{"formula": "TaNbC", "sg": "#164", "case": "+1.5% biaxial strain parallel to (11-20)", "xc": "PET-OMat-S (machine-learned potential)", "lowest zone-center optical phonon frequency (negative if imaginary) [cm⁻¹]": 52.44}
{"formula": "ZrRuN2", "sg": "R-3m", "case": "+1.2% shear strain between [0001] and [1-100]", "xc": "BLYP", "lowest zone-center optical phonon frequency (negative if imaginary) [cm⁻¹]": -33.74}
{"formula": "PbSnBr4", "sg": "#129", "xc": "rVV10", "lowest zone-center optical phonon frequency (negative if imaginary) [cm⁻¹]": -40.87}
{"formula": "In2Al5BN8", "sg": "#156", "xc": "PET-MAD-S 1.6 (machine-learned potential)", "lowest zone-center optical phonon frequency (negative if imaginary) [cm⁻¹]": 49.20}